Zn4SeS3 [Cm] by BEEF-vdW → E_form -0.8 eV atom⁻¹
N3 Sc2 Y1 [Pmmn], C-on-N substitution (next to 4 Sc and 2 Y), 8.33% C doping by optB86b-vdW (remark: doubtful) → total spin magnetic moment of the cell 0.269 Bohr magnetons, largest on-site spin moment 0.061 Bohr magnetons
ScOBr [Pmmn], sheet, 3 layers by SCAN+rVV10 → ionization energy 7.6 eV
NaCl-type ScS, F-on-S substitution, 1 of 16 replaced by DFT (r2SCAN) (remark: doubtful) → substitutional energy -0.4 eV
Ti4CoPd [P4/mmm] by hybrid DFT (HSE06) → net magnetization 0.1 μB/atom
Ge1 Mg2 N4 Sn1 [I-4] by hybrid DFT (HSE06) → calculated electronic band gap 3.0 eV
half-Heusler ZrPdGe [F-43m], Nb-on-Zr substitution, 1 of 8 replaced by hybrid DFT (HSE06) (remark: doubtful: it includes the strain energy of another functional's geometry) → substitutional energy 2.1 eV
Al1 Ga3 La3 [P-1], neutral vacant Ga site (next to 2 Ga), 28-site supercell by DFT (PBEsol) → DOS within ~0.4 eV of EF 0.741 states/eV per atom
Cd2 Se3 Te1 Zn2 [Pm], I-on-Se substitution (site 5 of 6), 1 of 12 replaced by r²SCAN+D3(BJ)-ATM → calculated widest gap in the density of states around EF 1.013 eV, calculated occupied-unoccupied gap 0.000 eV
Pt5In [P-62m], Zn substituting for Pt (next to 2 In and 10 Pt), 1 in 30 by DFT (PBEsol) → DOS within ~0.4 eV of EF 0.904 states/eV per atom
Ge1 N2 Sr1 [I-42d] by DFT (PBEsol) → lowest q = 0 optical phonon frequency ν_opt (minus sign if imaginary) 127.7 cm-1
Co8 Ni1 [I4/mmm], neutral C interstitial defect, supercell size: 27 atoms, chemical potential limit: Ni-rich by hybrid DFT (HSE06) (remark: doubtful: it includes the strain energy of another functional's geometry) → formation energy 3.0 eV